Calculated properties

PtCoO2 (space group R-3m), -0.75% biaxial strain in the (11-20) plane
functional: revPBE
remark: doubtful
density of states within about 0.2 eV of the Fermi level: 0.152 states/eV per atom

delafossite PdCoO2 (space group R-3m)
functional: LDA
remark: doubtful
density of states within about 0.2 eV of the Fermi level: 0.220 states/eV per atom

TiN, lattice fixed to that of ZrN
functional: WC
density of states within about 0.2 eV of the Fermi level: 0.577 states/eV per atom
mean Fermi velocity: 5.535 10⁵ m/s
shear modulus (Hill average): 87.07 GPa
Young's modulus (Hill average): 196.6 GPa
elastic constant C11: 153.0 GPa
elastic constant C12: 55.89 GPa
measured: unstrained TiN (cubic, Fm-3m): shear modulus = 192 GPa, Young's modulus = 370 GPa

ordered Sn0.25Ge0.625Si0.125 (space group R3m), (0001)-plane biaxial strain: -3%
functional: SCAN
density of states within about 0.2 eV of the Fermi level: 0.212 states/eV per atom